Computed values

ordered SnSe0.25S0.75Te [Cm] was studied in HSE06+D3(BJ), where its theoretical band gap equals 0.0 eV.
ordered In0.5Ga0.5S0.25Se0.75 [Pm] was studied in r²SCAN+D3(BJ), where its hole mass (harmonic mean over directions) equals 0.309 m_e.
Ni4PtCo4 [I4/mmm] was studied in DFT (r2SCAN), where its net moment equals 1.2 μB per atom.
naphthalene (C10H8) was studied in HSE06+BSE, where its binding energy of the lowest direct exciton equals 1.352 eV, its energy of the lowest bright exciton equals 3.146 eV and its refractive index at 589 nm with excitons equals 1.965.